DFT results

DFT (LDA) gives SnSi3 (space group P3m1) (remark: without LO-TO splitting) a highest optical phonon frequency at Γ of 468 cm⁻¹.